Simulation summary

Formula & Space group & System & Functional & Result \\
\hline
GeIn$_{2}$STe$_{2}$(11-20) surface & P3m1 & 4.1 Å thick film & DFT-PBEsol & mean distance to the nearest neighbour 2.682 Å; distance between the film's outermost nuclei 2.975 Å; shortest distance between two atoms 2.455 Å \\
AsNb$_{2}$Ta(110) surface & I-4 & 14.5 Å thick film & DFT-r2SCAN & mean distance to the nearest neighbour 2.624 Å; distance between the film's outermost nuclei 12.86 Å; shortest distance between two atoms 2.575 Å \\
AgCu$_{6}$(11-20) surface & R-3 & 3.4 Å thick film & DFT-r2SCAN & mean distance to the nearest neighbour 2.426 Å; distance between the film's outermost nuclei 2.552 Å; shortest distance between two atoms 2.401 Å \\
CoMgZn$_{12}$(110) surface & C2/m & 11.7 Å thick film & DFT-r2SCAN & mean distance to the nearest neighbour 2.570 Å; distance between the film's outermost nuclei 10.58 Å; shortest distance between two atoms 2.522 Å \\
K2TlVSe4 & I-42m & (001) surface, 19.1 Å film & DFT-r2SCAN & mean distance to the nearest neighbour 2.612 Å; distance between the film's outermost nuclei 18.20 Å; shortest distance between two atoms 2.243 Å \\
Au$_{2}$CaMg(11-20) surface & R-3m & 4.7 Å thick film & DFT-r2SCAN & mean distance to the nearest neighbour 2.761 Å; distance between the film's outermost nuclei 2.962 Å; shortest distance between two atoms 2.719 Å \\
Ti3TaAl2C2 & P3m1 & (11-20) surface, 7.6 Å film & DFT-r2SCAN & mean distance to the nearest neighbour 2.228 Å; distance between the film's outermost nuclei 6.121 Å; shortest distance between two atoms 1.998 Å \\
Cs2Se & Fdd2 & (010) surface, 4.8 Å film & DFT-PBEsol & mean distance to the nearest neighbour 3.498 Å; distance between the film's outermost nuclei 2.621 Å; shortest distance between two atoms 3.498 Å \\
Al$_{5}$Ni$_{2}$Zr(100) surface & I4/mmm & 4.0 Å thick film & DFT-r2SCAN & mean distance to the nearest neighbour 2.463 Å; distance between the film's outermost nuclei 2.177 Å; shortest distance between two atoms 2.351 Å \\
La6C2N & C2/m & (010) surface, 5.5 Å film & DFT-PBEsol & mean distance to the nearest neighbour 2.367 Å; distance between the film's outermost nuclei 3.797 Å; shortest distance between two atoms 2.282 Å \\
C$_{2}$CuGaNb$_{4}$(11-20) surface & P-6m2 & 4.7 Å thick film & DFT-PBEsol & mean distance to the nearest neighbour 2.243 Å; distance between the film's outermost nuclei 3.369 Å; shortest distance between two atoms 2.072 Å \\
InLa$_{3}$Ru(10-10) surface & P6$_{3}$/mmc & 6.5 Å thick film & DFT-r2SCAN & mean distance to the nearest neighbour 2.908 Å; distance between the film's outermost nuclei 4.423 Å; shortest distance between two atoms 2.669 Å \\
MoN$_{2}$Zn(11-20) surface & P6$_{3}$mc & 7.2 Å thick film & DFT-r2SCAN & mean distance to the nearest neighbour 1.933 Å; distance between the film's outermost nuclei 5.873 Å; shortest distance between two atoms 1.827 Å \\
Pd$_{5}$Sc$_{4}$Zr(110) surface & P4/mmm & 9.1 Å thick film & DFT-r2SCAN & mean distance to the nearest neighbour 2.744 Å; distance between the film's outermost nuclei 7.078 Å; shortest distance between two atoms 2.667 Å \\
BaHfSe$_{3}$(001) surface & Cmcm & 10.4 Å thick film & DFT-HSE06 & mean distance to the nearest neighbour 2.705 Å; distance between the film's outermost nuclei 8.718 Å; shortest distance between two atoms 2.514 Å \\
CdHgSe$_{5}$Zn$_{3}$(100) surface & Imm2 & 8.2 Å thick film & DFT-PBEsol & mean distance to the nearest neighbour 2.444 Å; distance between the film's outermost nuclei 6.976 Å; shortest distance between two atoms 2.390 Å \\
Co$_{5}$Ga$_{6}$Mn(001) surface & Immm & 12.0 Å thick film & DFT-r2SCAN & mean distance to the nearest neighbour 2.449 Å; distance between the film's outermost nuclei 10.54 Å; shortest distance between two atoms 2.424 Å \\
Ca$_{3}$Sr$_{4}$ & - & (110)-oriented film, ~10 Å slab cut parallel to {110} of the cubic parent structure, with Y occupying the outermost Ca sites & DFT-PBEsol & mean distance to the nearest neighbour 3.619 Å; height between the outermost atoms 6.612 Å; distance from a replaced site to the nearest atom of the rest of the film 3.435 Å \\
LaI$_{3}$ (lanthanum(III) iodide) & Cmcm & 2D sheet, thickness of 3 layers & r2SCAN+D3(BJ) & mean distance to the nearest neighbour 3.248 Å; height between the outermost atoms 18.94 Å; mean spacing of the layers 7.063 Å \\
CuIr$_{2}$Si$_{3}$Sr$_{2}$(010) surface & Amm2 & 8.4 Å thick film & DFT-r2SCAN & mean distance to the nearest neighbour 2.548 Å; distance between the film's outermost nuclei 7.047 Å; shortest distance between two atoms 2.326 Å \\
Mo$_{3}$Ti(110) surface & Fm-3m & 4.4 Å thick film & DFT-r2SCAN & mean distance to the nearest neighbour 2.559 Å; distance between the film's outermost nuclei 2.390 Å; shortest distance between two atoms 2.513 Å \\
K$_{2}$Mg$_{2}$O$_{7}$Si$_{2}$(10-10) surface & P-31m & 13.2 Å thick film & DFT-HSE06 & mean distance to the nearest neighbour 1.854 Å; distance between the film's outermost nuclei 12.69 Å; shortest distance between two atoms 1.622 Å \\
fcc iridium(311) surface & - & 10.4 Å thick film & DFT-r2SCAN & mean distance to the nearest neighbour 2.632 Å; distance between the film's outermost nuclei 8.930 Å; shortest distance between two atoms 2.602 Å \\
InIr$_{2}$Nb$_{2}$(100) surface & P4/mbm & 3.8 Å thick film & DFT-r2SCAN & mean distance to the nearest neighbour 2.690 Å; distance between the film's outermost nuclei 3.452 Å; shortest distance between two atoms 2.636 Å \\